With SevenNet-0 (machine-learned potential), we obtain for La2RuAlO6 (space group P4/mmm) a bulk modulus of 198 GPa.

Calculations on Sn2GeAl5 (space group P3m1, no. 156) with PET-MAD-S 1.6 (machine-learned potential) yield a bulk modulus of 56 GPa.

With PBE, we obtain for GaBP2 (space group R3m) a bulk modulus of 103 GPa.

With MACE-MPA-0 (machine-learned potential), we obtain for MnFe2PtGe2 (space group P3m1) a bulk modulus of 65 GPa.

In experiments on Pt (Fm-3m), the bulk modulus is 273 GPa (300 K, isothermal, Vinet equation-of-state fit to shock and static data). Calculations on fcc Pt with PBEsol yield a bulk modulus of 293 GPa.

With PET-MAD-S 1.6+D3(BJ) (machine-learned potential), we obtain for In2GaAlP4 (space group Pmm2, no. 25) a bulk modulus of 74 GPa.

With MACE-MPA-0 (machine-learned potential), we obtain for Li4MoCo3P4 (space group Amm2) a bulk modulus of 65 GPa.

With optB88-vdW, we obtain for L12 TiZn3 (space group Pm-3m) a bulk modulus of 98 GPa.